compound, symmetry, method, remark, enthalpy of mixing ΔH_mix with respect to pure Fm-3m silver and Fm-3m antimony [meV atom⁻¹]
AgSb, P4/mmm, PET-OMat-S (machine-learned potential), doubtful: the cell and its end members may not have kept one structure, -1.992